formula, case, theory, remark, result
α-cristobalite SiO2(101) with 4.9 single silanols per nm², "reaction O-H* + GeMe4 → O-GeMe3* + CH4 (first ligand exchange), 1.63 nm² cell", HSE06-D3(BJ)//r2SCAN+rVV10, not checked against measurements, ΔE_ads of the pre-reaction complex (negative when bound) -0.51 eV; energy of the separated products relative to the separated reactants -1.17 eV; reaction energy from isolated reactants to adsorbed products (before desorption) -1.35 eV; ΔE for desorption of the volatile product 0.17 eV
"Si(111), with one H on each top Si atom", "etch step (*Si)3SiH + Br2(g) → (*Si)2SiHBr + *SiBr (Br2 breaking the Si-Si back bond), 1.15 nm² cell", r2SCAN+rVV10, not checked against measurements, ΔE_ads before reaction (negative if bound) -0.30 eV